With r2SCAN, we obtain for Lu2MoO6 (I-42m) a D_calc of 7.36 g/cc, an energy relative to competing phases of 65 meV per atom and a cohesive energy per atom of 6.54 eV per atom. Calculations on Co2Al3V5O20 (Cmcm) (element: Li) with r2SCAN yield a calculated Eg (Li-filled) of 0.06 eV.